Simulation summary

We ran rev-vdW-DF2 on atomic Ir adsorbed on Ir(211) and found that its shortest bond from adsorbate Ir to surface Ir is 2.54 Å.